Crystal  System  Theory  Remark  ⁶⁹Ga isotropic hyperfine coupling [MHz]  Axial hyperfine coupling constant b of ⁶⁹Ga (with A∥ = a + 2b) [MHz]
wurtzite GaN  $\mathrm{Co_{i}}$, charge +2, spin 3/2, about C3v symmetry, nucleus: Ga with 4 N at 1.93 to 2.00 Å, 4.04 Å from the atom with the most spin, mean of 3 alike  PBEsol on HSE06 geometries  the isotropic part lacks core polarization  8.63  1.29